When a Zn atom (neighbours O at 1.94, 2.03, 2.05 and 2.18 Å; nearest metal Zn at 2.94 Å; 5.17 Å from the defect) at an O vacancy holding one H (charge 0; as H on metal; the missing O was bonded to 2 Ga and 1 Zn; nearest metals Ga at 1.8 Å, Ga at 1.8 Å, Zn at 1.9 Å, Zn at 3.3 Å and Zn at 3.4 Å) in amorphous ternary oxide containing gallium and zinc in a mole ratio of 1 to 5 is calculated with r²SCAN (remark: a learned potential made the glass; it may ionize in a larger cell; this form is never the stable one in HSE06), the net s spin on the atom (in its PAW sphere) is 0.003 electrons, the net p spin on the atom (in its PAW sphere) is 0.002 electrons and the net d spin on the atom (in its PAW sphere) is 0.002 electrons. We ran PBEsol on diffusive transport of hydrogen along the Σ3[1-10](111) symmetric tilt GB in iridium (fcc) (remark: the same calculation in r2SCAN missed its lab check) and found that its segregation energy from its most stable site in bulk Ir (negative if bound) is 0.00 eV. When SiH2(NHtBu)2 adsorbed on bare GaAs(110) (coverage 0.55 per nm², intact) is calculated with r2SCAN+rVV10, the net Bader charge on the adsorbate is 0.05 e and the vacuum level shift on adsorption is -0.77 eV. When an In atom (bonded to 6 O at 2.07 to 2.56 Å) in non-crystalline In–Ga–Zn oxide with [In]:[Ga]:[Zn] = 10:1:1 (defect-free, quenched sample 5) is calculated with r2SCAN with semicore states (remark: such values missed their lab check, which had only other elements; a learned potential made the glass), the quadrupole coupling C_Q of ¹¹⁵In is -209 MHz. When V_Ga–Ca_Ga in β-gallium oxide in C2/m, #12 (on the Ga site with 4 O neighbours at a mean 1.84 Å and the Ga site with 6 O neighbours at a mean 2.00 Å, net spin 2 μB at charge +2 and 1 μB at charge +1, in a metastable form at charge +2 and +1) is calculated with HISS (remark: one charge is never the lowest (negative U); the same atoms are lower as another defect; may be a broken-symmetry spin state; the carrier changes its orbital on the way; the host also self-traps holes; such barriers missed their lab check, and real ones can be far lower), the classical capture barrier from the configuration-coordinate curves (hole capture at charge +1) is 0.10 eV and the Marcus capture barrier (hole capture at charge +1) is 0.10 eV. We ran RPBE//r2SCAN+rVV10 on the reaction Hf* + 4 F* + SiI4(g) → Hf vacancy + HfF3I(g) + SiFI3(g) at a top Hf atom (originally bonded to 6 F) on glassy HfOF2 (1.39 nm² cell) (remark: r2SCAN+rVV10 missed its lab check on which materials etch; one site of one small amorphous model) and found that its overall reaction energy per atom removed is 0.63 eV. When the band of the antisymmetric C-H stretch of CH2 bonded to C and N (the lower in wavenumber of 2 such; one mode per cell) at the reacting site before the step O-H* + (O)2Hf(NEtMe)2* → (O)3Hf(NEtMe)* + HNEtMe (earlier: Hf(NEtMe)4 binds at O-H and loses NEtMe as HNEtMe, then the grafted group loses NEtMe as HNEtMe to another O-H) on amorphous SiO2 surface carrying 4.1 × 10¹⁴ OH/cm² (1.5 nm² cell) is calculated with PBEsol (remark: such values missed their lab check in r2SCAN+rVV10; one small patch, and a learned potential made the glass), the harmonic wavenumber is 2885 cm-1. When a defect pair of vanadium replacing Si and F replacing C in 4H-silicon carbide in P63mc, #186 (4H polytype, charge +1, spin 3/2, on the hexagonal site of C and the quasi-cubic site of Si, about C1 symmetry, nucleus: F with 2 Si at 1.91 Å and 1 V at 2.05 Å, part of the defect, 2.05 Å from the atom with the most spin) is calculated with HSE06 (remark: this charge is never the stable one; a state with opposed spins is lower; the ground state is unsure; in a test radical the isotropic part was over 25% off the all-electron value), the principal ¹⁹F hyperfine value (smallest in size) is 288 MHz, the principal ¹⁹F hyperfine value (middle in size) is 294 MHz, the principal ¹⁹F hyperfine value (largest in size) is 368 MHz and the core-polarization part of the isotropic ¹⁹F hyperfine coupling is -11.4 MHz. We ran r2SCAN+rVV10//rev-vdW-DF2 on O3* → O2* + O* on Ru(0001) precovered with 2.0 CH2CHCHCH2/nm² (1.02 nm² cell) (remark: the same calculation in rev-vdW-DF2 missed its lab check on clean surfaces' barriers; no saddle, as the path falls straight to the products; a reactant or product has no intact minimum; further bonds break past the saddle) and found that its energy of the proposed path's top relative to the gas-phase reactant is -4.09 eV. We ran LAK on r2SCAN geometries on InN (space group P63mc) with 2.78% Ge occupancy of the In sites (8.9×10²⁰ Ge atoms per cm³) (periodic array of neutral dopants, at the undoped r2SCAN lattice, no spin-orbit coupling) (remark: not checked against measurements) and found that its number of free electrons per dopant is 1. We ran PBEsol on rescaled r2SCAN geometries on H_i in tungsten disilicide in I4/mmm, #139 (most stable site, H next to 2 Si and 2 W, H taken from H2 gas) (remark: not checked against measurements) and found that its solution energy (without zero-point energy) is 1.21 eV and its solution energy (with zero-point energy from r2SCAN) is 1.30 eV. When an In atom (bonded to 5 O; to 6 O without the defect; 2.36 Å from the defect) at an O vacancy (charge +2; the missing O was bonded to 4 In; nearest metals In at 2.2 Å, In at 2.4 Å, In at 2.7 Å, In at 2.7 Å and In at 3.3 Å) in amorphous In-Ga oxide (In:Ga = 3:1) is calculated with r²SCAN (remark: not checked against measurements; a learned potential made the glass; includes a lasting rearrangement of the glass; without the cell's charged background, about 0.2 eV higher per unit of positive charge; with the core hole its sign may differ), the initial-state In 1s binding-energy shift (relative to its element's mean in the defect-free film) is -0.30 eV and the initial-state In 1s binding-energy shift (relative to the same atom without the defect) is 0.28 eV. We ran HSE06 on r2SCAN geometries on a Ga atom (bonded to 5 O; 2.79 Å from the defect) at interstitial H (charge +1; as a hydroxyl; nearest metals Ga at 2.4 Å, Ga at 2.4 Å, Ga at 2.8 Å, Zn at 2.9 Å and Ga at 3.0 Å) in amorphous In-Ga-Zn oxide (In:Ga:Zn = 1:4:1) (remark: such values missed their lab check; a learned potential made the glass) and found that its quadrupole coupling C_Q of ⁷¹Ga is -17.9 MHz. When an O atom (bonded to 1 In and 2 Ga; 2.35 Å from the defect) at an O vacancy holding one H (charge -1; as H on metal; the missing O was bonded to 1 In, 1 Ga and 2 Zn; nearest metals Ga at 1.8 Å, Zn at 2.1 Å, In at 2.4 Å, Zn at 2.7 Å and Ga at 3.2 Å) in non-crystalline In–Ga–Zn oxide with [In]:[Ga]:[Zn] = 3:2:1 is calculated with r²SCAN (remark: such values missed their lab check; a learned potential made the glass; it may ionize in a larger cell; metals trap two of the electrons, and in HSE06 such forms are almost never as stable as charge +1), the quadrupole coupling C_Q of ¹⁷O is -4.96 MHz and the field-gradient asymmetry η is 0.84. When aqueous-phase scission of the scandium–nitrogen bond in Sc(OH)F(H2O)-NHSc(OH)2(H2O) (a molecular model for ScN) by the F⁻ ion (3 further explicit waters, etchant at 1 mol/L, a path on which the metal first binds the new group) is calculated with ωB97M-V/C-PCM//B3LYP-D4 (remark: this method missed its lab check; the metal has fewer neighbors than in many solids, so may react far more easily than its film; the metal may hold too few waters; ωB97M-V's barriers on metals are below measured ones; forms with a further bridge, which can be much lower, were left out), the Gibbs energy barrier at 25 °C (largest rise from the reactants or any minimum reached first) is 52.0 kJ/mol and the log10 of the Eyring rate per bond in s⁻¹ (25 °C, 1 mol/L of etchant) is 3.7. When an O-Hf3 dangling bond near the amorphous-HfO2/monolayer-MoS2 heterointerface (1.8 Å into the amorphous HfO2 from interface 1, total charge 0, reaction: O-H → bare O + H on a nearby anion) is calculated with RPBE (remark: one path at one site in one model; not checked against measurements), the forward barrier is 0.77 eV, the reverse barrier is 1.17 eV and the reaction energy (final less initial state) is -0.40 eV.